{"compound": "InGaZnO4 in the amorphous phase", "system": "O atom (bonded to 1 In and 2 Ga; 3.65 Å from the defect) at an O vacancy holding one H (charge +1; as H on metal; the missing O was bonded to 1 In, 2 Ga and 1 Zn; nearest metals Ga at 1.9 Å, Zn at 2.1 Å, In at 2.3 Å, Ga at 2.5 Å and Ga at 2.9 Å)", "method": "r2SCAN meta-GGA", "remark": "such values missed their lab check; a learned potential made the glass", "¹⁷O quadrupolar coupling constant C_Q [MHz]": 4.94, "electric-field-gradient (EFG) asymmetry η": 0.47}